When monoclinic Ta3NbW (space group C2/m, No. 12) is calculated with r²SCAN, the DOS at E_F with SOC is 1.10 per eV per atom and the cohesion energy calculated with SO coupling is 7.33 eV atom⁻¹.